Crystal  Space group  Case  Functional  Remark  Result
Ba3AlN3  P63/m  neutral Al vacancy, 42-atom cell  DFT-HSE06  -  calculated widest band gap in the vicinity of the Fermi level 1.128 eV; calculated HOMO-LUMO gap 1.128 eV; total magnetic moment per cell 3 μB; highest spin moment of any atom 0.831 μB
Y2Pt3ZnGa4  P-4m2  neutral Y vacancy, 30-atom cell, from the pure elements  DFT-HSE06  doubtful: it includes the strain energy of another functional's geometry  E_form 4.37 eV
monoclinic Mg4PdBi  C2/c, No. 15  -  DFT-HSE06  -  electronic density of states near the Fermi level (within about 0.4 eV) 0.281 states/eV per atom
tetragonal Mo2RhNi(100) surface  I4/mmm, No. 139  slab thickness = 7.5 Å  DFT (LDA)  -  electronic density of states near the Fermi level (within about 0.2 eV) 0.986 states/eV per atom
NiAs-type AlP(11-20) surface  -  slab thickness = 10.7 Å  DFT-HSE06  doubtful: it includes the strain energy of another functional's geometry  surface energy σ 0.93 J/m2
monoclinic MgV2O6  C2/m, No. 12  tin substitutional on vanadium (Sn_V), 1 of 12 replaced  DFT-r2SCAN  -  total magnetic moment per cell 1.005 μB; highest spin moment of any atom 0.643 μB
spinel ZnGa2O4  Fd-3m, No. 227  tungsten substitutional on zinc (WZn), 1 of 4 replaced  BEEF-vdW  doubtful: the moment doesn't fit the electron count, so bands are partly filled on this k-mesh  total magnetic moment per cell 3.208 μB; highest spin moment of any atom 2.302 μB
monoclinic ordered PtS1.25Te0.75  Pm, No. 6  neutral sulfur interstitial (S_i), simulation box of 24 atoms  rVV10  -  electronic density of states near the Fermi level (within about 0.4 eV) 0.248 states/eV per atom